Simulation summary

Q: What does PBEsol give for the band of the antisymmetric B-Cl stretch of Cl bonded to B (mixed with the skeletal bend at B bonded to two Cl and O; one mode per cell) at the reacting site after the step O-SiMe3* + BCl3 → O-BCl2* + SiMe3Cl (earlier: SiMe3(NMe2) binds at O-H and loses NMe2 as HNMe2) on α-cristobalite SiO2(101) slab bearing 4.9 single silanols (≡Si-OH) per square nanometer of surface (simulation cell of 1.6 nm²) (remark: such values missed their lab check in r2SCAN+rVV10; the product may have lower forms)?
A: The harmonic wavenumber is 895 cm-1.

Q: What does PBEsol on HSE06 geometries give for a nitrogen atom occupying an oxygen lattice site paired with a nitrogen atom occupying an oxygen lattice site in theta-Al2O3 (charge +1, spin 1/2, on the O site with 3 Al at a mean 1.79 Å and the O site with 3 Al at a mean 1.79 Å, about C2h symmetry, nucleus: N with 1 N at 1.39 Å and 3 Al at 1.99 to 2.04 Å, part of the defect and with the most spin, mean of 2 alike) (remark: this charge is never the stable one)?
A: The isotropic ¹⁴N hyperfine coupling a is 5.54 MHz, the axial ¹⁴N hyperfine coupling b (A∥ = a + 2b) is 18.9 MHz, the quadrupole coupling eQVzz/h of ¹⁴N is -4.25 MHz and the net spin on the atom (in its Voronoi cell) is 0.360 electrons.

Q: What does r²SCAN give for an interstitial fluorine atom in GaAs (charge state +1) (remark: rough, as an atom is too loosely held to be harmonic; its structure depends on the supercell's size)?
A: The stretching force constant between F and As (the nearest As) is 8.6 eV/Å², the stretching force constant between F and Ga (the nearest Ga) is 5.7 eV/Å², the stretching force constant between F and As (the 2nd nearest As) is 1.6 eV/Å², the stretching force constant between F and Ga (the 2nd nearest Ga) is 0.7 eV/Å² and the stretching force constant between F and Ga (the 3rd nearest Ga) is 0.7 eV/Å².

Task: estimate the r2SCAN ΔSCF on r2SCAN+rVV10 geometries result for a B atom (in B2H5; bonded to 4 H and B) of the adsorbed product of the step B2H6 → H* + B2H5* (B2H6 dissociates at its B-H bond) on adsorbate-free Cu(111) (at a coverage of 1.14/nm²) (remark: its lab check passed, but had no case like this; the product may have lower forms).
Answer: core-level B 1s binding energy (from the Fermi level, calibrated to one measured line) 188.83 eV

Q: What does r2SCAN+rVV10 give for the etch step (*Si)2(*SiH)Si(NH2) + HF(g) + HF(g) → (*Si)2(*SiH)SiF + HF(g) + NH3(g) (HF replacing NH2, with a second HF as the proton's relay) on Si(100)-2×1 with each dimer capped by one NH2 and one H and all NH2 aligned along one side of the row (in-plane cell area of 1.18 nm²) (remark: not checked against measurements)?
A: The co-adsorption energy of both molecules before reaction (negative if bound) is -1.70 eV, the reaction energy (from the separated reactants to the separated products) is -0.84 eV, the reaction energy (from the separated reactants to the adsorbed products, before desorption) is -1.52 eV and the desorption energy of both gaseous products is 0.68 eV.

Q: What does PBEsol ΔSCF on r2SCAN+rVV10 geometries give for a C atom (bonded to H and 2 C, and to Pd of the surface) of intact adsorbed acetylacetone (enol) on adsorbate-free Pd(111) (at a coverage of 0.95/nm²) (remark: its lab check passed, but had no case like this)?
A: The core-level C 1s binding energy (from the Fermi level, calibrated to one measured line) is 284.22 eV.

Q: What does transition-state theory on rev-vdW-DF2//r2SCAN+rVV10 give for the reaction H* + H* → H2(g) (recombinative desorption) at two bonded surface atoms (In-H and As-H) on GaAs (110) surface, otherwise clean (surface supercell of 1.35 nm²) (remark: r2SCAN+rVV10 missed its lab check on barriers; a higher saddle may lie on the way)?
A: The log10 of the rate constant of crossing the barrier in s⁻¹ (400 °C) is 3.6, the log10 of the rate constant of crossing the barrier in s⁻¹ (550 °C) is 5.4 and the log10 of the rate constant of crossing the barrier in s⁻¹ (700 °C) is 6.6.

Q: What does rev-vdW-DF2 give for one Pd atom replacing one Al atom 4.7 Å under the Al-terminated (001) face of theta-phase CuAl2 (remark: this method missed its lab check on pure metals)?
A: The substitution energy (Pd taken from solid Pd, Al returned to solid Al) is -0.80 eV.